Li5Tl2 (R-3m), neutral vacancy on the Li sublattice (site 1 of 3), supercell of 28 atoms, under lithium-rich conditions by MACE-MPA-0 (machine-learned potential) => defect formation energy 0.7 eV
HfNb2Mo8 (C2/m) by OFR2 => DOS within ~0.4 eV of E_F 0.603 states/eV per atom
SrInAlGe2 (P3m1), (11-20) surface, 8.7 Å film by HSE06 => calculated band-gap energy 0.4 eV
CuSnF6 (P-1) by vdW-DF => magnetic moment per atom 0.1 μB per atom
B2 cobalt aluminide, Li-for-Al substitution, 1 out of 16 by r2SCAN => DOS within ~0.4 eV of E_F 0.302 states/eV per atom
PbFCl-type calcium hydride chloride, neutral vacancy on the H sublattice, 48-atom cell, μ_i = μ_i(pure element) by vdW-DF2 (remark: doubtful: it includes the strain energy of another functional's geometry) => defect formation energy 1.6 eV
MgZnHg4Se6 (Cm) by HSE06 => volume 28 Å³/atom
BeZn3Te4 (P3m1), Cl substituting for Te (site 3 of 4), 1 in 16 by HSE06 (remark: doubtful) => total spin magnetic moment of the cell 0.500 Bohr magnetons, max. atomic spin moment m_s 0.051 Bohr magnetons
TiWN (I4_1md), (110)-oriented surface, t_film = 4.5 Å by LDA (remark: doubtful: it includes the strain energy of another functional's geometry) => surface formation energy 3.3 J m-2
HfTiCrSi2 (Cmmm) by PBEsol => volume 15 Å³/atom
Zr4SnC2Se (P-6m2) by rSCAN (remark: doubtful) => DOS within ~0.4 eV of E_F 0.281 states/eV per atom
iridium monoboride, thin (100)-oriented layer, around 8 angstroms thick, outermost iridium swapped out for cobalt by HSE03 => calculated band-gap energy 0.0 eV
CdHg11S12 (Pm) by MS0 (remark: doubtful: it includes the strain energy of another functional's geometry) => formation enthalpy -0.2 eV per atom
SrAgVTe3 (P2_1/m), (100)-oriented surface, t_film = 7.6 Å by HSE06 (remark: doubtful: it includes the strain energy of another functional's geometry) => surface formation energy 0.4 J m-2
HfSi6C7 (Imm2) by HSE06 => calculated band-gap energy 1.6 eV
Ti2TeSe6, vanadium-for-Te substitution in a sheet, 1 out of 5 by HISS (remark: doubtful) => ionization potential (IP) 6.3 eV
C11b Cr2Al (I4/mmm), Ti substituting for Cr, 1 in 18 by r2SCAN+rVV10 => DOS within ~0.4 eV of E_F 0.715 states/eV per atom
Ca2SCl2 (R-3m) by sX-LDA => calculated smallest direct gap 4.962 eV
Ta5Mo4 (I4/mmm) by r2SCAN+SOC (remark: doubtful: it includes the strain energy of another functional's geometry) => formation enthalpy -0.2 eV per atom
NiAl2 (C2/m), (100)-oriented surface, t_film = 19.3 Å by EAM (force field) => surface formation energy 1.3 J m-2
YCu3Al2 (P6/mmm) by HSE12 => DOS within ~0.4 eV of E_F 0.329 states/eV per atom
In4GaAs5 (I-4), (100) surface, 4.7 Å film by HSE06 => calculated band-gap energy 0.0 eV; vs experiment: Ga0.2In0.8As (alloy, F-43m): band gap 0.51 eV (film, 300 K, direct; epitaxial single crystal on (100) GaAs, n = 1e17-1e18 cm-3, electroreflectance)
V15Mn (Cmmm), Fe substituting for V (site 1 of 7), 1 in 30 by r2SCAN+rVV10 => DOS within ~0.4 eV of E_F 1.318 states/eV per atom
Ag2HgSnS3Te (Cm), (010)-oriented surface, t_film = 16.3 Å by r2SCAN => surface formation energy 0.3 J m-2